Simulation summary

1. SrSi₂O₅ (110) surface (space group Cmce), terminated by half a plane of Si₂O₄, with SrSiO₃, SrSiO₃ and Si₂O₄ beneath: DFT-r2SCAN energy of occupied surface states above the valence band maximum 0.41 eV, empty surface state depth below EC 0.11 eV, directionally averaged tensile surface stress -0.1 N/m
2. Cu₃Mo₂O₉ (101) surface (space group Pnma), terminated by 2 O (out of 3 O), with Cu, 2 O (out of 3 O), Mo (out of MoO), O (out of MoO), O (out of 3 O), Mo, O (out of 3 O) and O beneath: DFT-r2SCAN energy of occupied surface states above the valence band maximum 0.49 eV, empty surface state depth below EC 0.24 eV, directionally averaged tensile surface stress 0.3 N/m
3. Y2AlCrO6 (space group P21/c), (11-3) surface, ending in O over 3 O: r²SCAN+U energy of occupied surface states above the valence band maximum 0.31 eV, empty surface state depth below EC 1.01 eV, directionally averaged tensile surface stress 2.1 N/m
4. La₂MgRuO₆ (0001) surface (space group R-3), terminated by half a plane of Mg, with LaO₃ beneath: DFT-r2SCAN energy of occupied surface states above the valence band maximum 0.10 eV, directionally averaged tensile surface stress 0.6 N/m
5. Ba₃O₂S (10-11) surface (space group P-3m1), terminated by half a plane of Ba, with O, Ba and S beneath: DFT-r2SCAN energy of occupied surface states above the valence band maximum 0.25 eV, directionally averaged tensile surface stress 0.4 N/m
6. Ba₃Hf₂O₇ (100) surface (space group I4/mmm), Ba₃Hf₂O₇-terminated, with Ba₃Hf₂O₇ beneath: DFT-r2SCAN energy of occupied surface states above the valence band maximum 0.69 eV, empty surface state depth below EC 0.49 eV, directionally averaged tensile surface stress 1.7 N/m
7. Lu₆Ge₄O₁₇ (10-1) surface (space group P2/c), terminated by O (out of LuO₃), with O, Ge, Lu, 2 O, LuO₂ (out of LuO₃) and LuO beneath: DFT-r2SCAN energy of occupied surface states above the valence band maximum 0.38 eV, directionally averaged tensile surface stress 1.1 N/m
8. Ca₂V₂O₇ (calcium pyrovanadate) (space group P-1), (001) facet, O-terminated, with O and O beneath: DFT-r2SCAN energy of occupied surface states above the valence band maximum 0.81 eV, directionally averaged tensile surface stress 0.9 N/m
9. BaIn₂O₄ (011) surface (space group P2₁/c), terminated by O (out of BaIn₂O₂), with BaIn₂O (out of BaIn₂O₂) and 2 O beneath: DFT-r2SCAN energy of occupied surface states above the valence band maximum 0.42 eV, directionally averaged tensile surface stress 0.3 N/m
10. EuBi₂O₄I (102) surface (space group P4/mmm), O-terminated, with O and EuBi₂I beneath: DFT-r2SCAN energy of occupied surface states above the valence band maximum 0.56 eV, directionally averaged tensile surface stress 0.6 N/m
11. SrZnAsF (101) surface (space group P4/nmm), As-terminated, with ZnF beneath: DFT-r2SCAN energy of occupied surface states above the valence band maximum 0.13 eV, directionally averaged tensile surface stress 0.6 N/m
12. ScTaO₄ (scandium tantalate) (space group Pnc2), (010) facet, O-terminated, with O and ScTa beneath: DFT-r2SCAN energy of occupied surface states above the valence band maximum 0.62 eV, directionally averaged tensile surface stress 2.6 N/m
13. RbLaF₄ (001) surface (space group Pnma), Rb-terminated, with F beneath: DFT-r2SCAN energy of occupied surface states above the valence band maximum 0.18 eV, directionally averaged tensile surface stress 0.1 N/m
14. Ba₃Si₂B₆O₁₆ (010) surface (space group P-1), Ba-terminated, with O beneath: DFT-r2SCAN energy of occupied surface states above the valence band maximum 0.39 eV, directionally averaged tensile surface stress -0.6 N/m
15. NaNd2OsO6 (space group P21/c), (001) surface, ending in half a plane of Nd over O, O, O, NaOs, O, O, O, 2 Nd and O: DFT-r2SCAN (remark: 4f levels left out) energy of occupied surface states above the valence band maximum 0.19 eV, directionally averaged tensile surface stress 0.2 N/m
16. La₅CuTi₂O₇S₅ (001) surface (space group Pnma), S-terminated, with half a plane of La, LaS and O beneath: DFT-r2SCAN energy of occupied surface states above the valence band maximum 0.45 eV, empty surface state depth below EC 0.21 eV, directionally averaged tensile surface stress 0.7 N/m
17. Sr2FeSbO6 (space group I4/m), (100) surface, ending in 2 O over Sr2FeSbO2: r²SCAN+U energy of occupied surface states above the valence band maximum 0.60 eV, directionally averaged tensile surface stress 0.5 N/m
18. AgVTeO₅ (001) surface (space group P2₁/c), terminated by half a plane of O, with Te, Ag, O, O, O, V, half a plane of O and 2 O beneath: DFT-r2SCAN energy of occupied surface states above the valence band maximum 0.25 eV, directionally averaged tensile surface stress 0.0 N/m
19. KTlO₂ (10-11) surface (space group R-3m), terminated by half a plane of K, with O beneath: DFT-r2SCAN energy of occupied surface states above the valence band maximum 0.15 eV, directionally averaged tensile surface stress 1.1 N/m
20. ZnIn₂Se₄ (zinc indium selenide) (space group I-4), (100) facet, Se-terminated, with Se and ZnIn₂ beneath: r²SCAN+rVV10 energy of occupied surface states above the valence band maximum 0.54 eV, directionally averaged tensile surface stress 0.1 N/m
21. AgOCN (silver cyanate) (space group P2₁/m), (001) facet, O-terminated, with C and N beneath: r²SCAN+rVV10 energy of occupied surface states above the valence band maximum 0.15 eV, directionally averaged tensile surface stress 0.0 N/m
22. SrCa₂V₂O₈ (01-12) surface (space group R-3), O-terminated, with Ca beneath: DFT-r2SCAN energy of occupied surface states above the valence band maximum 0.57 eV, directionally averaged tensile surface stress 0.6 N/m
23. B-type aluminum metaphosphate (010) surface (space group P2₁/c), O-terminated, with PO₃ beneath: DFT-r2SCAN energy of occupied surface states above the valence band maximum 0.88 eV, directionally averaged tensile surface stress 1.1 N/m
24. CoF₂ (cobalt(II) fluoride) (space group P4₂/mnm), (110) facet, F-terminated, with Co₂F₂ beneath: r²SCAN+U energy of occupied surface states above the valence band maximum 0.56 eV, empty surface state depth below EC 0.48 eV, directionally averaged tensile surface stress 0.8 N/m